DFT results

Compound; System; Method; Remark; Result
clean GaAs(001)-(2×4)β2; neutral B atom on Ga's site, 2.55 nm² supercell; RPBE//r2SCAN+rVV10; r2SCAN+rVV10 missed its lab check; "segregation energy from the sixth atomic layer to the second atomic layer (a fourfold site) (negative if favourable) 0.23 eV; segregation energy from the sixth atomic layer to the second atomic layer (a threefold site) (negative if favourable) -0.03 eV; segregation energy from the sixth atomic layer to the fourth atomic layer (negative if favourable) -0.11 eV"
clean GaAs(111)A-(2×2) surface; neutral Se atom on As's site, 1.66 nm² supercell; rev-vdW-DF2//r2SCAN+rVV10; "r2SCAN+rVV10 missed its lab check; includes a rearrangement of the surface; may include the trapping of the dopant's carrier"; segregation energy from the sixth atomic layer to the second atomic layer (a fourfold site) (negative if favourable) -0.11 eV